We ran HSE06@PBE on Pb$_2$SiN$_4$ [I$\bar{4}$2d, no. 122] and found that its calculated minimum direct band gap is 0.585 eV.